DFT results

Task: estimate the PBEsol result for the point defect Mn_Ru (16-fold site) in Cr9 Ru4 (R-3m) (site fraction 1/16).
Answer: electronic DOS in a window of about ±0.4 eV centered on the Fermi energy 1.102 states/eV per atom, spin polarization around the Fermi energy -1.81 %, total spin moment per cell 1.156 μ_B and maximum spin magnetic moment on a single atom 2.081 μ_B

Task: estimate the HSE06 result for O6 Sc1 Sr2 Ti1 (C2/m).
Answer: electronic DOS in a window of about ±0.4 eV centered on the Fermi energy 0.264 states/eV per atom, spin polarization around the Fermi energy -94.66 % and maximum spin magnetic moment on a single atom 0.194 μ_B

Q: What does PBEsol give for the neutral point defect V_As in As1 La1 Ru2 Si1 (I4mm) (25 atoms/cell)?
A: The electronic DOS in a window of about ±0.4 eV centered on the Fermi energy is 0.630 states/eV per atom.

Task: estimate the LDA result for Cr1 Mo5 N8 W2 (P3m1).
Answer: electronic DOS in a window of about ±0.4 eV centered on the Fermi energy 0.480 states/eV per atom